Calculated properties

| crystal | symmetry | case | theory | result |
|---|---|---|---|---|
| InGaAs2 | - | recoiling In atom, CuAu-ordered zinc blende structure, bonded to 4 As, 144-atom cell at 0 K, kicked about 3° off [100], 56° from pointing at a bonded neighbour, on a line that passes 1.9 Å from the As atom 4.5 Å ahead, one trajectory after a recoil of 18.8 eV | r2SCAN molecular dynamics | displacement of the primary knock-on atom from its lattice site at 74.69 fs 3.52 angstrom; displacement of the primary knock-on atom from its lattice site at 113.37 fs 4.15 angstrom; displacement of the primary knock-on atom from its lattice site at 165.99 fs 4.08 angstrom; displacement of the primary knock-on atom from its lattice site at 249.26 fs 4.00 angstrom; displacement of the primary knock-on atom from its lattice site at 376.76 fs 3.90 angstrom; displacement of the primary knock-on atom from its lattice site at 556.76 fs 4.66 angstrom |
| InP | F-43m | recoiling P atom, bonded to 4 In, 144-atom cell at 0 K, kicked along [0.17 -1 0.01], 48° from pointing at a bonded neighbour, on a line that passes 1.7 Å from the In atom 4.6 Å ahead, one trajectory after a recoil of 15.7 eV | r2SCAN molecular dynamics | displacement of the primary knock-on atom from its lattice site at 435.08 fs 5.09 angstrom; displacement of the primary knock-on atom from its lattice site at 653.93 fs 5.19 angstrom; displacement of the primary knock-on atom from its lattice site at 977.42 fs 3.60 angstrom |